Computed values

Crystal  Symmetry  System  Functional  Remark  Formation enthalpy [eV]
B4 ZnO  -  neutral v_{O} center, 36-atom cell, Zn-rich  PBE+D3  -  1.12
Co2NiSi6  P-3m1  neutral Co_{Ni} center, 36-atom cell, from the pure elements  PBE  -  -0.17
GeSc2Se2Te2  R3m  neutral v_{Te} center (next to 3 Ge), 28-atom cell, from the pure elements  PET-MAD-S 1.6 (machine-learned potential)  doubtful: it includes the strain energy of another functional's geometry  2.17
ordered W0.75Mo0.25Se2  Imm2  neutral v_{Se} center (site 4 of 4), 24-atom cell, from the pure elements  PET-OMAD-S (machine-learned potential)  doubtful: it includes the strain energy of another functional's geometry  3.32
D023 Pd3Tl  -  neutral H_{i} center, 32-atom cell, Pd-rich  PET-OMat-S (machine-learned potential)  -  -0.45
Ti2InN3  P-3m1  neutral v_{N} center (next to 6 Ti), 24-atom cell, from the pure elements  PBE  doubtful: it includes the strain energy of another functional's geometry  4.02
CdS  R3m  neutral S vacancy, under -0.75% of biaxial strain in the (111) plane, 32-atom cell, Cd-rich  PET-MAD-S 1.6+D3(BJ) (machine-learned potential)  -  1.25
SnSi4C3Ge2  P3m1  neutral v_{Si} center (site 3 of 4), 30-atom cell, from the pure elements  r2SCAN  -  2.25
Cu2ZnPbS4  I-4  neutral v_{Zn} center, 32-atom cell, from the pure elements  PBEsol  -  2.35
TaNbO5  P2_1/m  neutral v_{Ta} center, 28-atom cell, from the pure elements  MACE-MPA-0+D3(BJ) (machine-learned potential)  -  13.37
In3GaO6  R3  neutral In vacancy (site 3 of 3), 40-atom cell, from the pure elements  PBE  -  8.06
GeIn2Te4  -  neutral In vacancy in a sheet, 28-atom cell, from the pure elements  LDA  doubtful: it includes the strain energy of another functional's geometry  2.36
ordered Ge0.75Si0.25  P-1  neutral Ge_{i} center, 32-atom cell, Ge-rich  PBE  doubtful: it includes the strain energy of another functional's geometry  4.27
YPbPSe  P4/mmm  neutral Y_{i} center, 32-atom cell, from the pure elements  PET-OMAD-S (machine-learned potential)  -  1.55
NaCl-type SnSe  -  neutral v_{Se} center, 32-atom cell, Se-rich  PBEsol  doubtful  2.01
TiTaAl6  Cmmm  neutral Ti-on-Ta antisite, 32-atom cell, from the pure elements  r2SCAN  -  -0.25
Ge11Si  P3m1  neutral Ge vacancy (site 5 of 11), 48-atom cell, Si-rich  PET-OMat-S (machine-learned potential)  -  2.44
rhombohedral NbRe3S4Te4  R3m  neutral sulfur antisite on the rhenium site, 24 atoms per supercell, pure elements as reference  PET-OMat-S (machine-learned potential)  -  3.09
CsOs2O6  I4_1/amd  neutral v_{Cs} center, 36-atom cell, from the pure elements  PET-OMAD-S (machine-learned potential)  -  3.32
CsRbZrCl6  F-43m  neutral Li_{i} center, 36-atom cell, from the pure elements  PBEsol  doubtful: it includes the strain energy of another functional's geometry  -0.43
CaCuP  P6_3/mmc  neutral v_{Ca} center, 24-atom cell, from the pure elements  LAK  doubtful: it includes the strain energy of another functional's geometry  3.00
GeSi2  P3m1  neutral v_{Si} center (site 4 of 8), 48-atom cell, Ge-rich  r2SCAN  doubtful: it includes the strain energy of another functional's geometry  2.99
MgCd2Zn3O6  C2  neutral Cd_{i} center, 36-atom cell, from the pure elements  PET-OMat-S (machine-learned potential)  -  2.78
NbSi2  P3_212  neutral v_{Nb} center, 27-atom cell, Nb-rich  PET-OMat-S (machine-learned potential)  -  4.11
SiSe2  Ibam  neutral F interstitial, 36-atom cell, Se-rich  PBE+D3(BJ)  -  -1.71
YIn3N4  Pm-3m  neutral v_{N} center (next to 4 In and 2 Y), 32-atom cell, from the pure elements  LDA  -  1.56
ordered TiSe0.5S0.5  Imm2  neutral v_{S} center, 32-atom cell, from the pure elements  PBE  -  4.42
Ge2BiSb3Te8  P1  neutral Bi_{Sb} center (next to 3 Sb and 3 Te), 28-atom cell, from the pure elements  LDA  doubtful: it includes the strain energy of another functional's geometry  -0.06
ordered Ge0.25Si0.75O2  C2  neutral Ge_{Si} center (site 2 of 2), 24-atom cell, from the pure elements  PBEsol  doubtful: it includes the strain energy of another functional's geometry  3.65
ordered Hf0.5Ti0.5Si  Pmc2_1  neutral Ti_{i} center, 32-atom cell, from the pure elements  PBE  doubtful: it includes the strain energy of another functional's geometry  5.26
Sr2TiNbO6  P4/mmm  neutral O vacancy (next to 1 Nb and 1 Ti), 30-atom cell, from the pure elements  PBE  doubtful: it includes the strain energy of another functional's geometry  6.10
ZrTaC2  P4/mmm  neutral O_{i} center, under -1.6% of biaxial strain in the (001) plane, 32-atom cell, from the pure elements  SevenNet-0 (machine-learned potential)  -  0.45